First-principles data

With r2SCAN, we obtain for PdBa2H6 (Cmce) a mean atomic volume of 14.4 Å^3/atom.

With HSE06, we obtain for Pb2MgB2O6 (R-3m) a theoretical band-gap energy of 3.40 eV.